DFT results

Mn substituting for Cu at the (112)[1-10] symmetric tilt grain boundary in θ-CuAl2, substituting on the most compressed Cu site, one solute atom per 0.83 nm² by r2SCAN (remark: not checked against measurements) → segregation energy relative to a substitutional site in bulk CuAl₂ (negative = favorable segregation) -0.02 eV